{"formula": "Ba2SrS3", "sg": "P-3m1", "xc": "LDA", "electron band mass [m₀]": 0.41}
{"formula": "La3SnO", "sg": "Pm-3m", "case": "+1.6% biaxial strain in the (001) plane, other dimensions held", "xc": "OFR2", "calculated electronic band gap [eV]": 0.00}
{"formula": "Hf3ZrV4Ge4", "sg": "I4mm", "xc": "AM05", "DOS within ~0.4 eV of EF [states/eV per atom]": 0.478}
{"formula": "Cu2STe", "sg": "R3m", "xc": "PET-MAD-S 1.6 (machine-learned potential)", "ΔHf [eV/atom]": -0.17}
{"formula": "Ca4La4IrRu", "sg": "I4/mmm", "xc": "PBEsol", "lowest zone-centre optic mode frequency (negative when imaginary) [cm^-1]": -33.87}
{"formula": "Ga3BP4", "sg": "R3m", "xc": "mTASK", "directionally averaged hole effective mass (harmonic mean) [m₀]": 0.241}
{"formula": "CoNiCuGa2", "sg": "P3m1", "xc": "PBEsol", "ΔHf [eV/atom]": -0.18}
{"formula": "BaAuO2", "sg": "C2/m", "xc": "LDA", "ΔHf [eV/atom]": -1.71}